With TASK, we obtain for an atomically thin sheet of SnZnS₂ (two stacked monolayers, same orientation, sulfur over hollow sites) a density of states within about 0.2 eV of the Fermi energy of 0.217 states/eV per atom.
Calculations on an atomically thin sheet of HfBiTe (bilayer, 0° twist, Te atop Te) with rev-vdW-DF2 yield a density of states within about 0.2 eV of the Fermi energy of 0.452 states/eV per atom and a bilayer E_bind per unit area of 0.440 J/m2.
Calculations on an atomically thin sheet of MnSeTe (bilayer, 0° twist, Se atop Se) with LDA yield a density of states within about 0.2 eV of the Fermi energy of 0.636 states/eV per atom, a degree of spin polarisation around EF of -14.15 % and a largest local magnetic moment (spin contribution) of 2.922 μ_B.
Calculations on an atomically thin sheet of Mn₂SSe₂ with r2SCAN yield a density of states within about 0.2 eV of the Fermi energy of 0.280 states/eV per atom, a degree of spin polarisation around EF of 99.99 % and a largest local magnetic moment (spin contribution) of 4.014 μ_B.
Calculations on an atomically thin sheet of TaS₂ (bilayer, 0° twist, S atop S) with r2SCAN yield a density of states within about 0.2 eV of the Fermi energy of 0.769 states/eV per atom.
With OFR2, we obtain for an atomically thin sheet of Ta₂CSeTe a density of states within about 0.2 eV of the Fermi energy of 0.197 states/eV per atom.
With r2SCAN+D3(BJ), we obtain for an atomically thin sheet of NiTe (parallel-stacked bilayer, Te on top of Ni) a density of states within about 0.2 eV of the Fermi energy of 0.741 states/eV per atom and a bilayer E_bind per unit area of 0.630 J/m2.
Calculations on a sheet of Co2AsTe2 (two layers, parallel, Te over Co) with LDA yield a density of states within about 0.2 eV of the Fermi energy of 0.612 states/eV per atom and a bilayer E_bind per unit area of 0.301 J/m2.